DFT results

Crystal & Case & Theory & Remark & T$_{low}$ of the atomic layer deposition window, scanned from 50 to 400 °C [°C] \\
\hline
Ru growth on Ru(0001) by thermal ALD with Ru(acac)2(CO)$_{2}$ as the precursor and NH$_{3}$ followed by H$_{2}$ as co-reactants & doses: 10 Pa for 2 s then 100 Pa for 10 s then 100 Pa for 10 s, with 5 s purges, acac: acetylacetonate & a mean-field microkinetic model on rev-vdW-DF2 (worse than guessing on published processes) & this model missed its lab check; the model has no sink for the precursor's carbon, so any that stays limits growth; rests on which adsorbates are assumed to crowd each other; the precursor may go on decomposing, so the real window may end far lower; the film may be impure & 400 \\
thermal (plasma-free) ALD of Rh on Rh(111), Rh(acac)(CO)$_{2}$ + H$_{2}$O chemistry & doses: 10 Pa for 2 s then 100 Pa for 10 s, with 5 s purges, acac: acetylacetonate & a mean-field microkinetic model on rev-vdW-DF2 (worse than guessing on published processes) & this model missed its lab check; the model has no sink for the precursor's carbon, so any that stays limits growth; saturation is unsure, as dense layers rebuild the surface; rests on which adsorbates are assumed to crowd each other; the precursor may go on decomposing, so the real window may end far lower; the film may be impure & 275 \\
thermal ALD of Ir on Ir(111) from IrCp(CO)2, then O2, then H2 & doses: 10 Pa for 2 s then 100 Pa for 10 s then 100 Pa for 10 s, with 5 s purges & a mean-field microkinetic model on rev-vdW-DF2 (worse than guessing on published processes) & this model missed its lab check; the precursor already loosens a ligand as it lands; the model has no sink for the precursor's carbon, so any that stays limits growth; rests on which adsorbates are assumed to crowd each other; the precursor may go on decomposing, so the real window may end far lower; the film may be impure & 175 \\